Computed values

crystal & space group & functional & result \\
\hline
MnCuSb2 & P-3m1 & r2SCAN + spin-orbit coupling & MAE density 0.32 MJ/m³; magnetic anisotropy ΔE 0.16 meV per magnetic atom \\
tetragonal Al2 Mn1 & #141 & r2SCAN + spin-orbit coupling & MAE density 0.11 MJ/m³; magnetic anisotropy ΔE 0.029 meV per magnetic atom; anisotropy field 0.36 T; magnetic hardness parameter κ 0.48; upper bound on (BH)_max 118 kJ/m³ \\
tetragonal Au1 Rh2 Ti3 & #123 & r2SCAN + spin-orbit coupling & MAE density 0.33 MJ/m³; magnetic anisotropy ΔE 0.096 meV per magnetic atom; anisotropy field 3.6 T; magnetic hardness parameter κ 2.81; upper bound on (BH)_max 10 kJ/m³ \\
tetragonal Ga2 Ni3 V1 & #123 & r2SCAN + spin-orbit coupling & MAE density -0.095 MJ/m³; magnetic anisotropy ΔE -0.043 meV per magnetic atom \\